Computed values

crystal; space group; functional; result; measured
MnPdAs6; C2/m, No. 12; r2SCAN; "nearest-neighbour bond length d(Mn–As) 2.45 Å; shortest As–As distance 2.49 Å; nearest-neighbour bond length d(Pd–As) 2.50 Å"; -
AuGaSn; F-43m, No. 216; r2SCAN; "5d-projected local density of states at the Fermi level per eV per gold atom 0.093; 4s-projected local density of states at the Fermi level per eV per gallium atom 0.12; 4p-projected local density of states at the Fermi level per eV per gallium atom 0.24; 5s-projected local density of states at the Fermi level per eV per tin atom 0.080; 5p-projected local density of states at the Fermi level per eV per tin atom 0.31"; -
Hf2TaVGe2; Immm, No. 71; r2SCAN; "interband ε2 at 3 eV 14; interband ε2 at 5 eV 10"; -
Tl2DyGaI6; R3, No. 146; r²SCAN+rVV10 shifted to the HSE06 gap; "long-wavelength limit of the optical refractive index n∞ 2.25; ε∞ 5.04; real part of the complex refractive index at 589 nm 2.39; Δn(λ → ∞) 0.068; birefringence at a wavelength of 589 nm 0.084; Abbe number (νd) 11"; -
V4W3Fe; P4/mmm, No. 123; r2SCAN; E_f -0.07 eV per atom; -
PtBr2; P2_1/c, No. 14; r²SCAN+rVV10; E_f -0.26 eV per atom; PtBr2 (phase not stated): formation enthalpy = -82 kJ/mol (298 K)
CsNa2BS3; Pmmn; r²SCAN+rVV10 shifted to the HSE06 gap; "long-wavelength limit of the optical refractive index n∞ 1.91; ε∞ 3.65; real part of the complex refractive index at 589 nm 1.97; Δn(λ → ∞) 0.189; birefringence at a wavelength of 589 nm 0.221; Abbe number (νd) 21"; -
CsRh3S5; C2/m, No. 12; r²SCAN with spin–orbit coupling; band gap Eg including spin-orbit coupling (r2SCAN) 0.27 eV; -